crystal  symmetry  functional  result
NpZn3As3  R-3  r²SCAN  spontaneous magnetization 0.30 T
Co3Ni2Rh2  C2/m  r²SCAN  spontaneous magnetization 1.28 T; P(EF) -59 %
Ti3Ta2Mn3  Immm  r²SCAN  spontaneous magnetization 0.32 T; P(EF) -55 %
Pd3Pt4  Immm  r²SCAN  spontaneous magnetization 0.29 T; P(EF) -31 %